DFT results

crystal & symmetry & system & experiment & functional & remark & result \\
\hline
cubic Y2O3 & Ia-3 & Sb on Y's site, on the 8a site with 6 O neighbours at a mean 2.28 Å & - & DD-RSH-CAM & the host's gap may be too wide & transition level above valence band (+2/0) 4.30 eV; transition level below conduction band (+2/0) 2.78 eV; transition level above valence band (0/-2) 5.63 eV; transition level below conduction band (0/-2) 1.45 eV \\
wurtzite GaN & P63mc & interstitial W, net spin 1 μB at charge +5 and 0 μB at charge +4 & - & HISS & an unsure charge correction; this method missed its lab check & transition level above valence band (+5/+4) 0.69 eV; transition level below conduction band (+5/+4) 3.37 eV \\
monoclinic HfO2 & P21/c & Mo on Hf's site & - & G₀W₀@r²SCAN + r²SCAN relaxation energies & less sure for a partly filled d or f shell; the host's gap may be too narrow; not converged with the cell's size; not checked against measurements & transition level above valence band (+2/+1) 2.06 eV \\
substitutional Nb on the Mo site in freestanding 2H-MoSe$_{2}$ monolayer & - & - & - & DFT-HSE06 & such values missed their lab check & transition level above valence band (0/-1) 0.54 eV; transition level below conduction band (0/-1) 1.43 eV; transition level relative to the vacuum level (0/-1) -5.18 eV \\
4H-silicon carbide & - & hafnium incorporated on the carbon sublattice (HfC), on the 2b site with 4 Si neighbours at a mean 1.88 Å & - & G₀W₀@r²SCAN + r²SCAN relaxation energies & spin-orbit coupling matters here, and is left out; less sure for a partly filled d or f shell; the host's gap may be too narrow; not converged with the cell's size; not checked against measurements & transition level above valence band (+2/+1) 2.04 eV; transition level above valence band (+1/0) 2.45 eV; transition level above valence band (0/-1) 3.06 eV \\
cubic carbon & Fd$\bar{3}$m, no. 227 & interstitial argon (Ar$_{\mathrm{i}}$) & - & r²SCAN with HSE06 band edges & the carriers may be the host's own; a lower state may be missing; the host's gap may be too narrow & transition level above valence band (+1/0) 1.56 eV; transition level below conduction band (+1/0) 3.74 eV \\
β-gallium(III) oxide & - & zinc incorporated on the gallium sublattice (ZnGa), on the 4i site with 4 O neighbours at a mean 1.85 Å & Ga2O3 (β, C2/m): defect level above the valence band = 0.79 eV (film, for Zn, deep acceptor, Zn on Ga site, Mg-Zn co-doped, optical absorption) & r²SCAN with HSE06 band edges + a polaron self-interaction correction & the host's gap may be too narrow; this method missed its lab check & transition level above valence band (0/-1) 1.47 eV; transition level below conduction band (0/-1) 2.72 eV \\
zinc-blende cadmium sulphide & F$\bar{4}$3m, no. 216 & chromium incorporated on the cadmium sublattice (CrCd) & CdS (P63mc): defect level below the conduction band = 1.5 eV (for Cr, donor, Cr2+(d4), approximate value), defect level below the conduction band = 1.5 eV (for Cr, donor, ionization of Cr2+, approximate) & DFT-HSE06 & less sure for a partly filled d or f shell; a charge may not be stable; this method missed its lab check & transition level above valence band (+2/+1) 0.05 eV; transition level below conduction band (+2/+1) 2.06 eV \\
substitutional Mo on the S site in freestanding 2H-MoS$_{2}$ monolayer & - & - & - & dielectric-dependent range-separated hybrid r²SCAN & such values missed their lab check & transition level above valence band (+1/0) 0.89 eV; transition level below conduction band (+1/0) 1.86 eV; transition level relative to the vacuum level (+1/0) -5.77 eV; transition level above valence band (0/-1) 1.91 eV; transition level below conduction band (0/-1) 0.84 eV; transition level relative to the vacuum level (0/-1) -4.75 eV \\
N on O's site in amorphous In-Ga-Zn oxide (In:Ga:Zn = 4:2:3) & - & at an O site originally bonded to Ga at 1.88 Å, Zn at 2.05 Å, Zn at 2.06 Å, In at 2.41 Å & - & DFT-HSE06 & a learned potential made the glass; not checked against measurements, and a related check on crystals missed; one site in one model & transition level above valence band (+1/-1) 1.25 eV \\
tetragonal zirconium dioxide & - & interstitial argon (Ar$_{\mathrm{i}}$) & - & r²SCAN with HSE06 band edges & a lower state may be missing; the carriers may be the host's own; an unsure finite-size correction; the host's gap may be too narrow; the carriers probably lie mostly on the host's atoms & transition level above valence band (+4/+2) 1.48 eV; transition level below conduction band (+4/+2) 4.23 eV \\
cubic magnesium oxide & Fm$\bar{3}$m, no. 225 & hydrogen–nitrogen complex (H$_{\mathrm{i}}$–N$_{\mathrm{O}}$), in its lowest form at each charge & - & DD-r²SCAN & the pair may not be bound; not checked against measurements & transition level above valence band (0/-2) 7.60 eV; pressure coefficient of the transition level's height above the valence band (0/-2) 37 meV/GPa; pressure coefficient of the transition level's depth below the conduction band (0/-2) 27 meV/GPa \\